{"formula": "Hf4ZrS8Te2", "case": "point defect V_S⁰ (site 2 of 4) in a sheet, 30-atom cell", "xc": "HSE06", "EA [eV]": 4.6}
{"formula": "BaMnF4", "sg": "Cmc21, orthorhombic", "case": "(010)-oriented surface, 15.1 Å film", "xc": "PBEsol", "remark": "not the ground state", "EA [eV]": 2.0}